[DFT (r2SCAN)] amorphous indium gallium zinc oxide with an atomic ratio of In:Ga:Zn = 3:2:1, O atom (neighbours Ga at 1.93 Å (which has 4 O), In at 2.04 Å (4 O), In at 2.20 Å (5 O), In at 2.50 Å (5 O); 2.03 Å from the defect) at an O vacancy (charge +2; the missing O was bonded to 1 In, 1 Ga and 1 Zn; nearest metals Ga at 2.1 Å, Zn at 2.1 Å, In at 2.2 Å, Ga at 3.1 Å and Ga at 3.3 Å) (remark: such values missed their lab check; a learned potential made the glass): quadrupole coupling C_Q of ¹⁷O = 2.46 MHz, field-gradient asymmetry η = 0.50
[HSE06 on r2SCAN geometries] amorphous Ga-Zn-O with Ga:Zn = 1:1, O atom (bonded to 2 Ga and 2 Zn; 2.99 Å from the defect) at an O vacancy holding one H (charge -1; as H on metal; the missing O was bonded to 2 Ga and 1 Zn; nearest metals Ga at 1.9 Å, Zn at 2.1 Å, Ga at 2.6 Å, Zn at 3.0 Å and Zn at 3.1 Å) (remark: such values missed their lab check; a learned potential made the glass; metals trap two of the electrons; the sign means little, as η is near 1): quadrupole coupling C_Q of ¹⁷O = 2.49 MHz
[LAK on r2SCAN geometries] amorphous In-Zn oxide (In:Zn = 5:1), O atom (bonded to 3 In and 1 Zn; 2.42 Å from the defect) at an O vacancy holding two H (charge +2; as one H on metal and a hydroxyl; the missing O was bonded to 3 In; nearest metals In at 1.9 Å, In at 2.2 Å, In at 2.7 Å, In at 3.1 Å and In at 3.3 Å) (remark: such values missed their lab check; a learned potential made the glass): quadrupole coupling C_Q of ¹⁷O = 3.41 MHz
[HSE06 on r2SCAN geometries] amorphous-phase Ga2O3, O atom (bonded to 3 Ga; 2.46 Å from the defect) at interstitial H (charge -1; as H on metal; nearest metals Ga at 1.5 Å, Ga at 2.4 Å, Ga at 3.1 Å, Ga at 3.2 Å and Ga at 3.3 Å) (remark: such values missed their lab check; a learned potential made the glass; usually not the lowest form at this charge): quadrupole coupling C_Q of ¹⁷O = 6.94 MHz
[DFT (r2SCAN)] amorphous In-Ga-O with In:Ga = 2:1, O atom (bonded to 3 In; 3.32 Å from the defect) at an O vacancy (charge 0; the missing O was bonded to 1 In and 2 Ga; nearest metals In at 1.5 Å, Ga at 1.9 Å, In at 3.2 Å, Ga at 3.2 Å and Ga at 3.4 Å) (remark: such values missed their lab check; a learned potential made the glass; includes a lasting rearrangement of the glass): quadrupole coupling C_Q of ¹⁷O = 5.28 MHz, field-gradient asymmetry η = 0.34
[LAK on r2SCAN geometries] amorphous In-Ga-O with In:Ga = 3:1, O atom (bonded to 4 In; 2.74 Å from the defect) at interstitial H (charge -1; as H on metal; nearest metals In at 1.8 Å, In at 2.1 Å, In at 2.8 Å, In at 2.9 Å and In at 3.5 Å) (remark: such values missed their lab check; a learned potential made the glass; usually not the lowest form at this charge): quadrupole coupling C_Q of ¹⁷O = 2.99 MHz
[DFT (r2SCAN)] amorphous In-Ga-Zn oxide (In:Ga:Zn = 5:1:3), O atom (bonded to 3 In; 3.98 Å from the defect) at an O vacancy holding one H (charge -1; as H on metal; the missing O was bonded to 2 In, 1 Ga and 1 Zn; nearest metals Ga at 1.8 Å, In at 2.1 Å, In at 2.2 Å, Zn at 2.2 Å and In at 3.5 Å) (remark: such values missed their lab check; a learned potential made the glass; it may ionize in a larger cell; metals trap two of the electrons, and in HSE06 such forms are almost never as stable as charge +1; the sign means little, as η is near 1): quadrupole coupling C_Q of ¹⁷O = -4.06 MHz, field-gradient asymmetry η = 0.94
[HSE06 on r2SCAN geometries] amorphous indium gallium zinc oxide with an atomic ratio of In:Ga:Zn = 2:1:3, O atom (bonded to 2 In and 2 Zn; 2.75 Å from the defect) at an O vacancy holding one H (charge +1; as H on metal; the missing O was bonded to 2 In, 1 Ga and 1 Zn; nearest metals Ga at 1.7 Å, In at 2.2 Å, In at 2.5 Å, Zn at 2.5 Å and Ga at 3.2 Å) (remark: such values missed their lab check; a learned potential made the glass): quadrupole coupling C_Q of ¹⁷O = 2.60 MHz
[DFT (r2SCAN)] amorphous indium gallium zinc oxide with an atomic ratio of In:Ga:Zn = 4:1:1, O atom (bonded to 2 In and 1 Ga; 3.68 Å from the defect) at interstitial H (charge -1; as a hydroxyl; nearest metals Zn at 2.4 Å, In at 2.6 Å, In at 2.7 Å, In at 3.0 Å and In at 3.3 Å) (remark: such values missed their lab check; a learned potential made the glass; metals trap two of the electrons, and in HSE06 such forms are almost never as stable as charge +1; includes a lasting rearrangement of the glass): quadrupole coupling C_Q of ¹⁷O = 4.35 MHz, field-gradient asymmetry η = 0.39
[HSE06 on r2SCAN geometries] amorphous In-Ga-Zn oxide (In:Ga:Zn = 1:4:1), O atom (bonded to 2 In and 1 Ga; 3.84 Å from the defect) at an O vacancy with one H 3.1 Å away (charge -1; as H on metal; the missing O was bonded to 3 Ga; the metals nearest to the vacant site are Ga at 1.6 Å, Ga at 2.3 Å, Ga at 2.6 Å, Ga at 3.0 Å and Zn at 3.2 Å) (remark: such values missed their lab check; a learned potential made the glass; it may ionize in a larger cell; metals trap two of the electrons, and in HSE06 such forms are almost never as stable as charge +1; includes a lasting rearrangement of the glass): quadrupole coupling C_Q of ¹⁷O = 5.80 MHz
[LAK on r2SCAN geometries] amorphous Ga-Zn oxide (Ga:Zn = 5:1), O atom (neighbours Ga at 1.86 Å (which has 4 O), Ga at 1.96 Å (4 O), Zn at 2.06 Å (5 O), Ga at 2.13 Å (6 O); 2.61 Å from the defect) at an O vacancy holding one H (charge +1; as H on metal; the missing O was bonded to 3 Ga; nearest metals Ga at 1.8 Å, Ga at 2.1 Å, Ga at 2.9 Å, Ga at 3.1 Å and Ga at 3.7 Å) (remark: such values missed their lab check; a learned potential made the glass; includes a lasting rearrangement of the glass): quadrupole coupling C_Q of ¹⁷O = 2.75 MHz, field-gradient asymmetry η = 0.56
[HSE06 on r2SCAN geometries] amorphous indium gallium zinc oxide with an atomic ratio of In:Ga:Zn = 2:3:1, O atom (bonded to 1 In and 2 Ga at 1.90 to 2.14 Å), defect-free, melt-quenched sample 4 (remark: such values missed their lab check; a learned potential made the glass): quadrupole coupling C_Q of ¹⁷O = 5.89 MHz
[LAK on r2SCAN geometries] amorphous In-Zn-O with In:Zn = 2:1, O atom (bonded to 3 In and 1 Zn; 2.69 Å from the defect) at interstitial H (charge +1; as a hydroxyl; nearest metals In at 2.6 Å, In at 2.6 Å, In at 2.7 Å, Zn at 2.8 Å and Zn at 2.9 Å) (remark: such values missed their lab check; a learned potential made the glass): quadrupole coupling C_Q of ¹⁷O = 2.60 MHz
[LAK on r2SCAN geometries] amorphous Ga-Zn oxide (Ga:Zn = 1:5), O atom (bonded to 2 Ga and 1 Zn; 3.48 Å from the defect) at interstitial H (charge +1; as a hydroxyl; nearest metals Zn at 2.3 Å, Zn at 2.4 Å, Zn at 2.4 Å, Ga at 2.6 Å and Zn at 3.1 Å) (remark: such values missed their lab check; a learned potential made the glass; includes a lasting rearrangement of the glass): quadrupole coupling C_Q of ¹⁷O = 4.54 MHz
[LAK on r2SCAN geometries] amorphous In-Ga-Zn oxide (In:Ga:Zn = 3:1:1), O atom (neighbours Ga at 1.90 Å (which has 4 O), In at 2.15 Å (5 O), In at 2.32 Å (6 O), In at 2.32 Å (6 O); 2.04 Å from the defect) at an O vacancy (charge +2; the missing O was bonded to 2 In and 1 Ga; nearest metals Ga at 1.8 Å, In at 2.0 Å, In at 2.5 Å, In at 3.4 Å and Zn at 3.5 Å) (remark: such values missed their lab check; a learned potential made the glass; includes a lasting rearrangement of the glass): quadrupole coupling C_Q of ¹⁷O = -2.66 MHz, field-gradient asymmetry η = 0.36
[HSE06 on r2SCAN geometries] amorphous Ga-Zn-O with Ga:Zn = 1:2, O atom (bonded to 1 Ga and 2 Zn; 3.33 Å from the defect) at an O vacancy with one H 2.4 Å away (charge -1; as H on metal; the missing O was bonded to 1 Ga and 3 Zn; the metals nearest to the vacant site are Zn at 1.6 Å, Ga at 1.8 Å, Zn at 2.0 Å, Zn at 2.5 Å and Zn at 3.5 Å) (remark: such values missed their lab check; a learned potential made the glass; metals trap two of the electrons, and in HSE06 such forms are almost never as stable as charge +1): quadrupole coupling C_Q of ¹⁷O = 4.25 MHz
[HSE06 on r2SCAN geometries] amorphous In-Ga-O with In:Ga = 1:5, O atom (neighbours Ga at 1.88 Å (which has 3 O), Ga at 1.91 Å (5 O), In at 2.03 Å (6 O); 3.67 Å from the defect) at an O vacancy holding one H (charge -1; as H on metal; the missing O was bonded to 3 Ga; nearest metals Ga at 1.4 Å, Ga at 1.9 Å, Ga at 2.0 Å, Ga at 3.2 Å and Ga at 3.5 Å) (remark: such values missed their lab check; a learned potential made the glass; metals trap two of the electrons, and in HSE06 such forms are almost never as stable as charge +1): quadrupole coupling C_Q of ¹⁷O = 5.11 MHz, field-gradient asymmetry η = 0.77
[LAK on r2SCAN geometries] amorphous In-Zn-O with In:Zn = 1:3, O atom (bonded to 1 In and 4 Zn; 2.66 Å from the defect) at an O vacancy holding one H (charge -1; as H on metal; the missing O was bonded to 1 In and 3 Zn; nearest metals Zn at 1.9 Å, Zn at 2.1 Å, Zn at 2.1 Å, In at 2.2 Å and Zn at 3.1 Å) (remark: such values missed their lab check; a learned potential made the glass; it may ionize in a larger cell; metals trap two of the electrons, and in HSE06 such forms are almost never as stable as charge +1): quadrupole coupling C_Q of ¹⁷O = 1.36 MHz
[DFT (r2SCAN)] amorphous indium gallium zinc oxide with an atomic ratio of In:Ga:Zn = 1:2:1, O atom (bonded to 1 In, 1 Ga and 1 Zn; 3.74 Å from the defect) at an O vacancy (charge 0; the missing O was bonded to 1 In and 2 Ga; nearest metals Ga at 1.5 Å, Ga at 1.8 Å, In at 2.9 Å, In at 2.9 Å and Zn at 3.2 Å) (remark: such values missed their lab check; a learned potential made the glass): quadrupole coupling C_Q of ¹⁷O = 4.85 MHz, field-gradient asymmetry η = 0.39
[DFT (r2SCAN)] amorphous In-Ga-O with In:Ga = 1:2, O atom (bonded to 2 In and 2 Ga; to 2 In and 1 Ga without the defect; 2.64 Å from the defect) at an O vacancy holding two H (charge +2; as one H on metal and a hydroxyl; the missing O was bonded to 3 Ga; nearest metals Ga at 2.0 Å, Ga at 2.1 Å, Ga at 2.3 Å, Ga at 2.8 Å and Ga at 3.1 Å) (remark: such values missed their lab check; a learned potential made the glass): quadrupole coupling C_Q of ¹⁷O = 3.74 MHz, field-gradient asymmetry η = 0.72
[HSE06 on r2SCAN geometries] amorphous In-Ga-Zn oxide (In:Ga:Zn = 5:1:6), O atom (neighbours Zn at 2.03 Å (which has 4 O), In at 2.10 Å (5 O), In at 2.11 Å (6 O), In at 2.17 Å (6 O); 3.94 Å from the defect) at an O vacancy with one H 2.7 Å away (charge -1; as H on metal; the missing O was bonded to 1 In and 3 Zn; the metals nearest to the vacant site are Zn at 1.6 Å, Zn at 1.8 Å, In at 2.0 Å, Zn at 2.2 Å and Zn at 3.1 Å) (remark: such values missed their lab check; a learned potential made the glass; it may ionize in a larger cell; metals trap two of the electrons, and in HSE06 such forms are almost never as stable as charge +1): quadrupole coupling C_Q of ¹⁷O = 3.75 MHz, field-gradient asymmetry η = 0.53
[LAK on r2SCAN geometries] amorphous indium gallium zinc oxide with an atomic ratio of In:Ga:Zn = 1:3:6, O atom (bonded to 1 Ga and 2 Zn; 3.57 Å from the defect) at an O vacancy holding two H (charge +2; as one H on metal and a hydroxyl; the missing O was bonded to 2 Ga and 1 Zn; nearest metals Ga at 1.8 Å, Ga at 1.9 Å, Zn at 2.6 Å, Zn at 3.2 Å and Ga at 3.4 Å) (remark: such values missed their lab check; a learned potential made the glass): quadrupole coupling C_Q of ¹⁷O = 4.08 MHz
[DFT (r2SCAN)] amorphous indium gallium zinc oxide with an atomic ratio of In:Ga:Zn = 1:1:4, O atom (bonded to 1 In and 2 Zn; to 2 In and 2 Zn without the defect; 1.70 Å from the defect) at interstitial H (charge +1; as a hydroxyl; nearest metals Zn at 2.4 Å, In at 2.5 Å, Zn at 2.5 Å, In at 2.6 Å and Zn at 2.7 Å) (remark: such values missed their lab check; a learned potential made the glass; includes a lasting rearrangement of the glass): quadrupole coupling C_Q of ¹⁷O = 2.97 MHz, field-gradient asymmetry η = 0.25
[DFT (r2SCAN)] amorphous Ga-Zn oxide (Ga:Zn = 2:1), O atom (bonded to 3 Ga; 3.34 Å from the defect) at an O vacancy with one H 4.1 Å away (charge -1; as H on metal; the missing O was bonded to 2 Ga and 1 Zn; the metals nearest to the vacant site are Zn at 1.3 Å, Ga at 1.4 Å, Ga at 2.5 Å, Ga at 3.3 Å and Ga at 3.7 Å) (remark: such values missed their lab check; a learned potential made the glass; metals trap two of the electrons; includes a lasting rearrangement of the glass): quadrupole coupling C_Q of ¹⁷O = 5.86 MHz, field-gradient asymmetry η = 0.52
[DFT (r2SCAN)] underdense amorphous InGaZnO4 of density 5.24 g/cm³, O atom (bonded to 2 In and 1 Ga; to 3 In and 1 Ga without the defect; 3.14 Å from the defect) at an O vacancy with one H 3.1 Å away (charge -1; as H on metal; the missing O was bonded to 1 In, 2 Ga and 1 Zn; the metals nearest to the vacant site are Zn at 1.6 Å, In at 2.0 Å, Ga at 2.3 Å, In at 3.2 Å and Ga at 3.4 Å) (remark: such values missed their lab check; a learned potential made the glass; it may ionize in a larger cell; metals trap two of the electrons, and in HSE06 such forms are almost never as stable as charge +1): quadrupole coupling C_Q of ¹⁷O = 4.43 MHz, field-gradient asymmetry η = 0.46
[LAK on r2SCAN geometries] amorphous In-Zn oxide (In:Zn = 1:2), O atom (bonded to 1 In and 3 Zn; 3.66 Å from the defect) at interstitial H (charge -1; as H on metal; nearest metals Zn at 1.6 Å, In at 2.2 Å, Zn at 2.4 Å, Zn at 3.1 Å and In at 3.3 Å) (remark: such values missed their lab check; a learned potential made the glass; usually not the lowest form at this charge): quadrupole coupling C_Q of ¹⁷O = 3.53 MHz
[DFT (r2SCAN)] amorphous indium gallium zinc oxide with an atomic ratio of In:Ga:Zn = 1:1:2, O atom (bonded to 1 In and 3 Zn; 2.93 Å from the defect) at an O vacancy (charge +2; the missing O was bonded to 4 Zn; nearest metals Zn at 1.9 Å, Zn at 2.2 Å, Zn at 2.4 Å, Zn at 2.7 Å and Zn at 2.9 Å) (remark: such values missed their lab check; a learned potential made the glass): quadrupole coupling C_Q of ¹⁷O = 1.84 MHz, field-gradient asymmetry η = 0.56
[HSE06 on r2SCAN geometries] amorphous-phase In2O3, O atom (bonded to 3 In; 1.90 Å from the defect) at interstitial H (charge +1; as a hydroxyl; nearest metals In at 2.4 Å, In at 2.7 Å, In at 2.7 Å, In at 2.8 Å and In at 2.8 Å) (remark: such values missed their lab check; a learned potential made the glass): quadrupole coupling C_Q of ¹⁷O = 4.41 MHz
[DFT (r2SCAN)] amorphous In-Zn oxide (In:Zn = 1:1), O atom (bonded to 4 Zn at 1.96 to 2.04 Å), defect-free, quenched sample 7 (remark: such values missed their lab check; a learned potential made the glass): quadrupole coupling C_Q of ¹⁷O = -2.06 MHz, field-gradient asymmetry η = 0.87